Compound & Symmetry & System & Functional & Result \\
\hline
CoCuC$_{2}$ & Amm2 & - & DFT-LDA & magnetization M 0.18 μ_B/atom \\
Rb$_{2}$Mg$_{2}$SbBi & P4mm & [001] axis strained by +2%, remaining dimensions unchanged & GW (G0W0@PBE) & computed lowest direct band-gap energy E$_{dir}$ 0.889 eV \\
ScCu2AlO4 & P312 & - & SevenNet-0 (machine-learned potential) & cell volume per atom 11.6 Å^3/atom \\
CoPd & P$\bar{6}$m2 & - & revTPSS & cell volume per atom 12.8 Å^3/atom \\